DFT results

ordered Hf$_{0.5}$Zr$_{0.5}$O$_2$ in Pc, (N$_{O}$–Al$_{Zr}$) defect complex, polar orthorhombic phase, Hf and Zr in alternate (001) planes, charge +1, at a 3-fold site of O, C1 symmetry, atom: the defect's Al, with 4 O and 1 N as neighbours by DFT-r2SCAN → Einstein frequency along the stiffest axis (all other atoms fixed) 530 cm-1, Einstein wavenumber along the intermediate principal axis (all other atoms fixed) 420 cm-1, lowest principal Einstein frequency of the atom with the rest of the lattice held fixed 303 cm-1
amorphous SiO$_2$ slab bearing 4.1 OH per square nanometer of surface, band of the rock of CH3 bonded to C (mixed with the C-C stretch of CH2 bonded to C and Si; wag of CH2 bonded to C and Si; one mode per cell) at the reacting site after the step O-H* + Si(nPr)Cl3 → O-Si(nPr)Cl2* + HCl, 1.5 nm² cell by rev-vdW-DF2 (remark: such values missed their lab check in r2SCAN+rVV10; one small patch, and a learned potential made the glass; the product may have lower forms) → harmonic frequency 1051 cm-1
acetylacetone (enol) adsorbed on bare monoclinic ZrO2(001), coverage 0.93 per nm², reacted: split into C5H7O2 (on Zr) and H (on O), 1 O-H bond opened by HSE06-D3//r²SCAN+rVV10 (remark: the surface is metastable, as it has a lower form; other products may be lower) → reactive adsorption energy relative to the gas-phase molecule (negative = exothermic) -4.03 eV
4-atom iron cluster supported on bare β-Si$_3$N$_4$(0001), lowest form found, unreacted with the surface by rev-vdW-DF2 (remark: the same calculation in r2SCAN+rVV10 missed its lab check; an atom lies within the surface; the surface is metastable, as it has a lower form) → energy gain per atom on clustering of isolated adatoms (positive if clustering is favorable) 0.01 eV, E/atom above the bulk metal 0.42 eV, mean adsorption energy per atom relative to free atoms (positive = exothermic) 4.62 eV, fragmentation energy, N → 2 + 2 atoms, both fragments adsorbed 0.57 eV
coherent epitaxial film of Al$_{0.25}$Ga$_{0.75}$N on the (0001) surface of GaN, Al atom (bonded to 4 N at 1.89 to 1.91 Å; 3.9 Å from the defect's centre; 1.6 Å into the Al0.25Ga0.75N from the interface at the Ga face (0001) of GaN) at interstitial H (charge +1; 0.2 Å into the Al0.25Ga0.75N from the interface at the Ga face (0001) of GaN) in a stack by PBEsol ΔSCF on HSE06 geometries (remark: atoms' shifts narrowly missed their lab check; one small model of the interface; the alloy is an ordered stand-in; the frozen core made Al's shifts 12% off in test molecules) → Al 2p XPS peak shift towards higher binding energy from the mean peak position inside defect-free Al$_{0.25}$Ga$_{0.75}$N 0.30 eV, initial-state (IS) core-level shift ΔE$_{IS}$ of Al 2p, with the mean binding energy inside the defect-free Al$_{0.25}$Ga$_{0.75}$N taken as zero 0.30 eV, core-hole screening term in the aluminum 2p photoemission shift from the mean line inside the Al$_{0.25}$Ga$_{0.75}$N before the defect is introduced 0.00 eV
4H-SiC (space group P6₃mc) with 0.781% of the Si atoms replaced by In (3.8×10²⁰ cm⁻³), periodic array of neutral dopants, site beside 4 C (hexagonal), at the undoped r2SCAN lattice, site symmetry 3m, no spin-orbit coupling by DFT-r2SCAN (remark: not checked against measurements; another form is close in energy, and other methods may prefer it; its carriers are neither clearly free nor bound; the valence band edge is ill-defined) → computed average energy above E$_v$ of the dopant-induced gap band in the minority-spin channel 0.10 eV, computed bottom of the dopant-induced minority-spin band in the bandgap, referenced to the top of the valence band -0.02 eV, computed energy from the top of the valence band to the top of the minority-spin impurity band within the bandgap 0.17 eV, minority-spin in-gap impurity band filling 41 %, projection of the spin-down (minority) in-gap impurity band onto the In atom 10 %, weight on the first coordination shell of In of the minority-spin impurity band (IB) within the bandgap 25 %
diffusion of the pair of substitutional Cu and a vacancy on Ti sites along the Σ11 (113)[1-10] symmetric tilt grain boundary in rock-salt TiN by RPBE (remark: not checked against measurements) → segregation energy relative to the same defect in bulk TiN (negative = favourable) -1.99 eV
non-crystalline In-Zn oxide of metal composition In:Zn = 5:1, O atom (bonded to 3 In and 1 Zn; 2.96 Å from the defect) at an O vacancy holding one H (charge -1; as H on metal; the missing O was bonded to 3 In; nearest metals In at 1.7 Å, In at 1.9 Å, In at 2.3 Å, Zn at 3.0 Å and In at 3.8 Å) by HSE06 on r²SCAN geometries (remark: such values missed their lab check; a learned potential made the glass; it may ionize in a larger cell; metals trap two of the electrons, and in HSE06 such forms are almost never as stable as charge +1) → ¹⁷O NMR quadrupolar coupling parameter C_Q 1.75 MHz
hydroxylated α-Al2O3(0001), with 15.3 bridging OH per nm², O atom (bonded to C and Ta; accepting 2 H bonds from O; one of 5 alike) of intact adsorbed Ta(OEt)5, coverage 0.73 per nm² by r²SCAN ΔSCF on r²SCAN+rVV10 geometries (remark: its lab check passed, but had no case like this) → O 1s core ionization energy (relative to the vacuum level of the surface with no adsorbate, calibrated using one experimental peak) 535.70 eV, oxygen 1s core-electron binding energy shift (ΔCEBE) from the same level in the substrate 1.46 eV, initial-state contribution to the O 1s core-level shift relative to the substrate peak 1.66 eV, final-state relaxation term in BE(O 1s) − BE(substrate O 1s) -0.20 eV
amorphous In-Zn oxide (In:Zn = 1:2), O atom (bonded to 3 In and 1 Zn; to 3 In without the defect; 2.84 Å from the defect) at an O vacancy with one H 4.2 Å away (charge -1; as H on metal; the missing O was bonded to 2 In and 2 Zn; the metals nearest to the vacant site are In at 1.6 Å, Zn at 2.0 Å, Zn at 2.5 Å, In at 3.1 Å and Zn at 3.3 Å) by LAK on r²SCAN geometries (remark: such values missed their lab check; a learned potential made the glass; it may ionize in a larger cell; metals trap two of the electrons, and in HSE06 such forms are almost never as stable as charge +1) → ¹⁷O NMR quadrupolar coupling parameter C_Q -2.20 MHz
one oxygen atom introduced into the amorphous Zr$_{41}$Si$_{11}$N$_{48}$ structure, mean over cells, without zero-point energy by PBEsol on rescaled r²SCAN geometries (remark: not checked against measurements; a most stable site has a host atom moved to another place, and a lower one may have been missed; the glass itself settled at a site, which makes this unsure; a site's energy may be too low, if the glass itself settled; a learned potential made the glass) → ΔE$_{sol}$ per atom from triplet O$_2$(g) at the lowest-energy site -4.91 eV
single Rh atom adsorbed at an A-type, square-microfaceted step of Pd(111) by transition-state theory on PBEsol (remark: the same calculation in r2SCAN+rVV10 missed its lab check on barriers; the adatom is metastable, as it's lower once it enters or rearranges the surface) → hopping rate per path for step descent at 25 °C 0.21 s⁻¹, hopping rate per path for step descent at 100 °C 88 s⁻¹, hopping rate per path for step descent at 250 °C 85000 s⁻¹, hopping rate per path for step descent at 400 °C 3.9e+06 s⁻¹
non-crystalline Ga-Zn oxide of metal composition Ga:Zn = 1:1, O atom (bonded to 2 Ga and 1 Zn; to 2 Ga and 2 Zn without the defect; 2.03 Å from the defect) at an O vacancy (charge +2; the missing O was bonded to 2 Ga and 1 Zn; nearest metals Zn at 1.6 Å, Ga at 2.2 Å, Ga at 2.6 Å, Zn at 3.2 Å and Ga at 3.3 Å) by LAK on r²SCAN geometries (remark: such values missed their lab check; a learned potential made the glass; includes a lasting rearrangement of the glass) → ¹⁷O NMR quadrupolar coupling parameter C_Q 5.37 MHz
amorphous mixed oxide of indium, gallium and zinc in the atomic proportions 5:1:6, In atom (with a share of the trapped electrons; neighbours O at 2.09, 2.09, 2.20 and 2.47 Å; nearest metal Zn at 2.66 Å; 1.92 Å from the defect) at an O vacancy holding one H (charge -1; as H on metal; the missing O was bonded to 2 In and 2 Zn; nearest metals Zn at 1.8 Å, In at 1.9 Å, In at 1.9 Å, Zn at 2.5 Å and Zn at 3.1 Å) by HSE06 on r²SCAN geometries (remark: such values missed their lab check, which had only other elements; a learned potential made the glass; the structure isn't a minimum in HSE06; metals trap two of the electrons, and in HSE06 such forms are almost never as stable as charge +1; the sign means little, as η is near 1) → ¹¹⁵In nuclear quadrupole coupling constant (C_Q) 245 MHz, electric-field-gradient (EFG) asymmetry η 0.90
monoclinic HfO2 in P21/c, Sn on Hf's site next to interstitial O, charge -1, spin 1/2, about C1 symmetry, nucleus: Hf with 7 O at 2.04 to 2.25 Å, 3.19 Å from the atom with the most spin by DD-PBE0 on HSE06 geometries (remark: this charge is never the stable one) → Voronoi atomic spin population ρ -0.006 electrons
non-crystalline Ga-Zn oxide of metal composition Ga:Zn = 2:1, Ga atom (bonded to 4 O at 1.81 to 1.90 Å) (the higher in coupling of 2 such), defect-free, quenched sample 4 by r²SCAN with semicore states (remark: such values missed their lab check; a learned potential made the glass) → ⁷¹Ga C_Q -13.4 MHz